Simulation summary

triclinic AlPSSe3 (P1)
functional: r2SCAN+D3(BJ)
calculated Eg^dir: 2.057 eV